Calculated properties

Mn3 Rb2 Te4 (C222, orthorhombic) / r²SCAN+rVV10 / net magnetic moment μ: 0.56 μ_B/atom
wurtzite MnO (P63mc), double counting: following, kelvin: 600 / PBEsol+DMFT at 600 K, paramagnetic / paramagnetic DMFT band gap: 2.3 eV / maximum persistent local magnetic moment along one axis in the paramagnetic state (DMFT): 4.8 μ_B / largest DMFT instantaneous local moment m_inst along the spin quantisation axis: 4.83 μ_B; vs measured: MnO (manganosite, Fm-3m): band gap 3.6 eV
Br1 Lu1 O1 (P4/nmm, tetragonal) / r2SCAN / mass per unit volume: 7.38 g/cc / cohesive energy Ec: 5.97 eV atom⁻¹
Eu2HIF2 (P3m1) / r2SCAN / maximum local magnetic moment: 6.74 μ_B / magnetization: 1.40 T / ferromagnetic stabilization energy relative to the lowest competing magnetic order: 1 meV per magnetic atom
Br1 Cl1 Cs2 F4 Os1 (Fmm2, orthorhombic) / r²SCAN+rVV10 / E_f: -2.15 eV atom⁻¹
Co2(CO3)Br2 (C2) / a test of r²SCAN+rVV10's magnetic order (no splitting calculated) / mean AM spin splitting at the HSE06 level: 0.000 eV
Cs2 F5 N1 W1 (I4mm, tetragonal) / r2SCAN / volume per atom: 22.0 A^3/atom
Re2AsO6 (C2/c) / r2SCAN / mass per unit volume: 8.48 g/cc / ΔE vs. competing phases: 35 meV/atom / cohesive energy Ec: 5.42 eV atom⁻¹ / total density of states (TDOS) at EF: 0.25 per eV per atom
P4O8 (C2/c) / PBE+D3 / mass per unit volume: 2.49 g/cc; vs measured: P4O8 (phase not stated): density 2.54 g/cm³ (294 K, orthorhombic)
Cu1 Ga1 Li1 Zn1 (F-43m, cubic) / r2SCAN / mass per unit volume: 6.58 g/cc / cohesive energy Ec: 2.66 eV atom⁻¹ / total density of states (TDOS) at EF: 0.214 per eV per atom
In3 Lu5 (P6_3/mcm, hexagonal) / r2SCAN / mass per unit volume: 9.43 g/cc / ΔE vs. competing phases: 7 meV/atom / cohesive energy Ec: 4.05 eV atom⁻¹ / total density of states (TDOS) at EF: 1.02 per eV per atom
Ba3 Fe3 La2 O12 (R3, rhombohedral) / a learned potential, which relaxed it where DFT didn't / MLIP-optimized volume: 13.24 A^3/atom / formation energy E_f from a purely MLIP-based relaxation: -2.566 eV atom⁻¹ / energy above the convex hull after relaxation with a machine-learned potential alone: 78 meV/atom